Experiment gives WSi2 (I4/mmm) a plasma energy of 1.7 eV (in the basal plane, optical). At the PBEsol + SOC level, α-WSi2 shows a plasma energy ħω_p of 2.7 eV, an rms Fermi velocity of 0.71 ×10⁶ m/s, a ħω_ln of 24 meV, an Allen–Dynes root-mean-square phonon frequency ω2 of 31 meV, a product λ⟨ω²⟩ of electron-phonon coupling strength and mean-square phonon energy of 81 meV² and a λ-weighted median phonon energy of 22 meV.